Simulation summary

When the reaction CH3* + H* → CH4(g) (recombinative desorption) at two neighbouring top atoms (Ga-CH3 and Ga-H) on Al0.5Ga0.5N(0001) that is otherwise H-covered (H on three top atoms in four, 1.02 nm² cell) is calculated with rev-vdW-DF2//r2SCAN+rVV10 (remark: not checked against measurements; one random arrangement of the alloy), the E(separated products) − E(initial state) is 1.97 eV, the ΔE to the adsorbed products (before desorption) is 1.76 eV and the gaseous product desorption energy is 0.21 eV.
We ran optB88-vdW//rev-vdW-DF2 on the surface reaction cyclo[CH2CHCHCH2CHCHCHCH](ads) → cyclo[CH2CHCHCHCHCHCHCH](ads) + H(ads) on Rh(100) (remark: the same calculation in rev-vdW-DF2 missed its lab check) and found that its reaction barrier measured from the adsorbed reactant is 0.62 eV and its E_TS − E(gas-phase reactant) is -2.95 eV.
When an Al atom (bonded to 1 O at 1.86 Å and 7 Ti at 2.79 to 3.07 Å; bonded to the added O; in the electrode's outer plane) at interstitial O (1.9 Å into the monoclinic HfO2(001) from the electrode's outer plane) in a stack of monoclinic-phase HfO2(001) capacitor with Ti3AlC(001) electrodes is calculated with r2SCAN ΔSCF (remark: atoms' shifts narrowly missed their lab check; one small model of the interface; the stack's own moments are left out; the frozen core made Al's shifts 12% off in test molecules), the Al 2p binding energy shift with respect to the same atom without the defect is 0.66 eV.
When the Si_Ga–Fe_Ga pair in wurtzite GaN (space group #186) (charge +1, spin 5/2, about C1 symmetry, nucleus: Fe with 4 N at 1.95 to 2.03 Å, part of the defect and with the most spin) is calculated with PBEsol on HSE06 geometries, the local spin population from Voronoi analysis is 3.835 electrons.
When the O_i–Mo_In pair in bixbyite In2O3 (space group #206) (charge +3, on the In site with 6 O at 2.13 to 2.23 Å) is calculated with r2SCAN, the Bader charge of one O atom 1.0 Å from the defect center is -0.58 e, the Bader charge of one O atom 1.5 Å from the defect center is -0.63 e, the Bader charge of one O atom 1.9 Å from the defect center is -1.09 e, the Bader charge of one O atom 2.0 Å from the defect center is -1.16 e, the Bader charge of one O atom 2.1 Å from the defect center is -1.22 e and the Bader charge of one O atom 2.6 Å from the defect center is -1.18 e.
When the etch step F2(g) → F (near the surface, with no covalent bond to it) + F (on the site's own Si), with none of the surface's bonds parted, where F isn't free, but shares its unpaired electron with O, 2.1 Å away (the first reaction of F2 near the Si-O back bond of (*O)3SiF) on α-cristobalite SiO2(101) with 4.9 single Si-OH groups per nm² (1.63 nm² cell) is calculated with rev-vdW-DF2//r2SCAN+rVV10 (remark: not checked against measurements), the pre-reaction adsorption energy, negative for a bound state is -0.22 eV.
We ran LAK on r2SCAN geometries on an O atom (neighbours Ga at 1.85 Å (which has 2 O), Ga at 1.90 Å (5 O), Ga at 1.95 Å (6 O); 2.85 Å from the defect) at an O vacancy holding one H (charge 0; as H on metal; the missing O was bonded to 3 Ga; nearest metals Ga at 1.9 Å, Ga at 2.2 Å, Ga at 2.3 Å, Ga at 3.0 Å and Ga at 3.5 Å) in a-Ga2O3 (remark: a learned potential made the glass; this form is never the stable one in HSE06) and found that its s-orbital spin population in the atom's PAW sphere is 0.010 electrons and its p component of the local spin magnetization in the PAW sphere is 0.075 electrons.
When the V_C–P_C pair in 4H-SiC (on the quasi-cubic site of C and the quasi-cubic site of C, net spin 0 μB at charge +3 and 1 μB at charge +2) is calculated with DD-r2SCAN (remark: the pair isn't bound at some charges; such values missed their lab check), the PL band width W(0 K) for electron capture by the +3 state is 0.38 eV.
We ran r2SCAN on an O atom (bonded to 1 In and 2 Ga at 1.84 to 2.21 Å) in amorphous In-Ga-Zn oxide (In:Ga:Zn = 2:3:1) (defect-free, quenched sample 7) (remark: such values missed their lab check; a learned potential made the glass) and found that its C_Q(¹⁷O) is -2.87 MHz and its EFG asymmetry parameter η is 0.83.
When an O atom (neighbours In at 2.05 Å (which has 4 O), In at 2.16 Å (5 O), In at 2.31 Å (6 O), In at 2.35 Å (6 O); 2.18 Å from the defect) at an O vacancy (charge +2; the missing O was bonded to 3 In and 1 Ga; nearest metals In at 2.4 Å, In at 2.4 Å, Ga at 2.5 Å, In at 2.6 Å and Ga at 3.1 Å) in amorphous In-Ga-O with In:Ga = 1:1 is calculated with r2SCAN (remark: such values missed their lab check; a learned potential made the glass; includes a lasting rearrangement of the glass), the C_Q(¹⁷O) is 1.66 MHz and the EFG asymmetry parameter η is 0.62.
When La-doped cubic SrTiO3 (Pm-3m) with 3.7% of the Sr sites substituted (6.2×10²⁰ cm⁻³) (periodic array of neutral dopants, at the undoped r2SCAN lattice, no spin-orbit coupling) is calculated with r2SCAN (remark: the same calculation in HSE06 missed its lab check; forms that distort the whole host were lower), the computed E_g(charged) − E_g(neutral) for the undoped host with as many extra electrons in jellium is 0.052 eV, the m*_e,opt of the undoped host at matched carrier density with jellium compensation is 0.717 m₀ and the intraband plasma frequency of the pure host at equal electron doping with a homogeneous neutralizing background is 1.09 eV.
When Ta in place of Hf paired with N in place of O at the 180° domain wall on (100) in polar orthorhombic (Pca21) HfO2 (with the tetragonal pattern reversed and the polar layers in register, charge 0, defect at (0, 0, 0) and (0.25, -0.25, 0.25) of the non-polar parent's cell, 3-fold O site, one defect per 51 Å² of wall) is calculated with r2SCAN+rVV10, the distance from Ta to its nearest bonded neighbor at the lowest-energy domain-wall site is 1.89 angstrom, the Q_B(Ta), lowest-energy site at the wall is 2.89 e, the distance from N to its nearest bonded neighbor at the lowest-energy domain-wall site is 1.89 angstrom, the Q_B(N), lowest-energy site at the wall is -1.60 e, the shortest bond distance around Ta in the more stable domain is 1.91 angstrom and the Q_B(Ta), lower-energy domain is 2.91 e.